Computed values

Compound; System; Method; Remark; Result
amorphous Al2O3 with 7.2 OH per nm²; "reaction MoCl5 → MoCl4* + Cl* at a full inhibitor layer of bis(dimethylamino)dimethylsilane (bound by SiMe2(NMe2)2 + H* → SiC4H12N* + C2H7N; 1.8 per nm²), less one molecule per cell,, 1.11 nm² cell, gas at 10 Pa"; transition-state theory on rev-vdW-DF2//r2SCAN+rVV10; "not checked against measurements; one patch of a glass that a learned potential made; the product can fall back, so it assumes a further step that takes 1 s; the slab has a lower form; with estimated vibrations"; "log10 of the net rate per site in s⁻¹, ignoring competing reactions (250 °C) -4.7; log10 of the net rate per site in s⁻¹, ignoring competing reactions (400 °C) -6.1; log10 of the net rate per site in s⁻¹, ignoring competing reactions (550 °C) -7.5"
amorphous SiO2 with 4.1 OH per nm²; "reaction O-[C3H9Si]* + AlMe3 → O-AlMe2* + [C3H9Si]Me (AlMe3 = trimethylaluminium) at a full inhibitor layer of (dimethylamino)trimethylsilane (bound by SiMe3(NMe2) + H* → SiC3H9* + C2H7N; 2.8 per nm²), less one molecule per cell,, 1.45 nm² cell, gas at 10 Pa"; transition-state theory on HSE06-D3(BJ)//r2SCAN+rVV10; "not checked against measurements; one patch of a glass that a learned potential made; the slab has a lower form; with estimated vibrations"; "log10 of the net rate per site in s⁻¹, ignoring competing reactions (150 °C) -17.8; log10 of the net rate per site in s⁻¹, ignoring competing reactions (250 °C) -14.8; log10 of the net rate per site in s⁻¹, ignoring competing reactions (350 °C) -12.7"
amorphous Si3N4 with 4.3 NH2 and 4.3 NH per nm²; "reaction [C4H10O3Si]H* + MoO2Cl2 → [C4H10O3Si]MoO2Cl* + HCl at a full inhibitor layer of butyltrihydroxysilane (bound by Si(nBu)(OH)3 + NH2* → SiC4H11O3* + NH3; 3.4 per nm²), less one molecule per cell,, 1.16 nm² cell, gas at 10 Pa"; transition-state theory on r2SCAN+rVV10; "not checked against measurements; its edge-sharing tetrahedra may be unusually reactive; one patch of a glass that a learned potential made; the reference layer relaxed to a lower form; the slab has a lower form; with estimated vibrations"; "log10 of the net rate per site in s⁻¹, ignoring competing reactions (250 °C) 0.8; log10 of the net rate per site in s⁻¹, ignoring competing reactions (400 °C) 0.4; log10 of the net rate per site in s⁻¹, ignoring competing reactions (550 °C) 0.1"
clean Ru(0001); "reaction [C5H14NSi]* + Ru(EtCp)2 → EtCp* + [C5H14NSi]Ru(EtCp)* (Ru(EtCp)2 = bis(ethylcyclopentadienyl)ruthenium) at a full inhibitor layer of (dimethylamino)trimethylsilane (bound by SiMe3(NMe2) → SiC5H14N* + ½ H2; 1.9 per nm²), cell footprint 1.57 nm², gas pressure set to 10 Pa"; transition-state theory on rev-vdW-DF2//r2SCAN+rVV10; "not checked against measurements; from a constrained structure, not a true saddle; the final products' energy is unknown; with estimated vibrations"; "log10 of the net rate per site in s⁻¹, ignoring competing reactions (150 °C) -54.1; log10 of the net rate per site in s⁻¹, ignoring competing reactions (250 °C) -44.1; log10 of the net rate per site in s⁻¹, ignoring competing reactions (350 °C) -37.3"